Calculated properties

compound, space group, case, theory, average electron effective mass [m_e]
ZnGa2Se2S2, Cmm2, periodic 1/1 multilayer, hybrid DFT (HSE06), 0.20
Cd2Mg4S2Te3Se, Cm, -, DFT (r2SCAN), 0.18